Calculated properties

When a CN2Nb2Ta(0 0 1) slab (Immm) (d_slab = 14.0 Å) is calculated with PET-MAD-S 1.6 (machine-learned potential), the specific surface energy is 1.83 J/m². When the (100) surface of TiNbO4 (Cmmm) (13.2 Å film) is calculated with r²SCAN (remark: doubtful: it includes the strain energy of another functional's geometry), the specific surface energy is 0.69 J/m².